Computed values

We ran r²SCAN+rVV10 on polar Pca2₁ ZrO$_2$ with cation-site fractions of 3.12% Y and 3.12% V (zero stress, single Zr$_{30}$YVO$_{64}$ SQS cell, homogeneous polarization switching with polar and spacer layers interchanged) (remark: this method missed its lab check; real films switch at far lower fields) and found that its theoretical intrinsic coercivity from the steepest slope of the polarization-reversal path, forward is 7.5 MV/cm and its theoretical intrinsic coercivity from the steepest slope of the polarization-reversal path, backward is 8.2 MV/cm.

When the reaction Mo(N(CH$_3$)$_2$)4* → Mo(N(CH$_3$)$_2$)3* + N(CH$_3$)$_2$* on Mo(110) precovered with 14.3 Al per nm² (supercell area of 1.75 nm²) is calculated with r²SCAN+rVV10//rev-vdW-DF2 (remark: the same calculation in rev-vdW-DF2 missed its lab check on clean surfaces' barriers; the path may rise further; only an estimate, as no saddle converged), the energy barrier for the surface reaction from the adsorbed initial state is 0.56 eV and the transition-state energy referenced to the vapour-phase reactant is -0.54 eV.

When 6L MoS$_2$ (AbA BcB AbA BcB CaC AbA) (stacking sequence read from the bottom up, capital letters denote anions) is calculated with HSE06 on r²SCAN+rVV10 geometries (remark: not checked against measurements), the electrostatic potential offset of layer 2 relative to layer 1 (averaged over each layer's atoms, layers labelled from the bottom) is -42.2 mV, the electrostatic potential offset of layer 3 relative to layer 2 (averaged over each layer's atoms, layers labelled from the bottom) is 49.9 mV, the electrostatic potential offset of layer 4 relative to layer 3 (averaged over each layer's atoms, layers labelled from the bottom) is -51.0 mV, the electrostatic potential offset of layer 5 relative to layer 4 (averaged over each layer's atoms, layers labelled from the bottom) is -51.8 mV and the electrostatic potential offset of layer 6 relative to layer 5 (averaged over each layer's atoms, layers labelled from the bottom) is -56.8 mV.

We ran LDA on r²SCAN+rVV10 geometries on a shorted capacitor of polar (Pca21) HfO2 (111) between Ru(0001) electrodes (6 cation planes thick, hcp Ru strained to fit the film, abrupt single-domain model, polarization counted from cubic fluorite, with 1 O added for each outermost cation at its top interface, polarized toward the top interface) (remark: not checked against measurements) and found that its change in electron barrier height at the top interface relative to the stoichiometric interface is 0.63 eV.

We ran RPBE on rescaled rev-vdW-DF2 geometries on H absorbed interstitially below the ferromagnetic Ni(100) surface (H areal density 1.8 nm⁻², energetically preferred site between 2.15 and 4.3 Å deep) and found that its dissolution energy of hydrogen (reference: 0.5 H$_2$ gas, negative means exothermic) is 0.21 eV.

When a Sb_2O≡Ga• centre near the interface of Al$_2$O$_3$ on Ga-terminated GaSb(001) (0.2 Å into the GaSb from interface 1, the upper cation-terminated (001) face of GaSb against Al2O3, total charge 0, reaction: Ga• + H2O → Ga-OH + H) is calculated with r²SCAN+rVV10 (remark: one path at one site in one model; more than one step, with one saddle converged; the released atom ends up bonded, not free; not checked against measurements), the energy at the top of the minimum-energy path relative to the unreacted neutral dangling bond and isolated H$_2$O is 0.28 eV.

We ran RPBE//r²SCAN+rVV10 on the reaction ZrCp(NMe2)3 → Zr(C5H5)(NMe2)2* + NMe2* (dissociative adsorption) on bare ($\bar{1}$11) surface of monoclinic HfO$_2$ (1.31 nm² supercell) (remark: r2SCAN+rVV10 missed its lab check on barriers; a more strongly bound state lies off this path) and found that its activation energy from the adsorbed state is -0.03 eV and its overall activation energy, largest rise from any state to a later one is 1.25 eV.

We ran rev-vdW-DF2 on CH$_3$CH(CH$_3$)OH* → CH$_3$C(CH$_3$)OH* + H* on acac-precovered Ir(111) (3.1 acac/nm²) (1.61 nm² cell, acac: acetylacetonate) (remark: this method missed its lab check on clean surfaces' barriers; the layer has a lower arrangement that the search missed; the layer rearranges into a higher form than its reference, and a lower one may exist; the search may have missed a lower arrangement of the layer; a lower path, on which other bonds change too, may exist; the barrier may be too low, as DFT didn't follow the whole path) and found that its energy barrier for the surface reaction from the adsorbed initial state is 1.87 eV and its transition-state energy referenced to the vapour-phase reactant is 1.35 eV.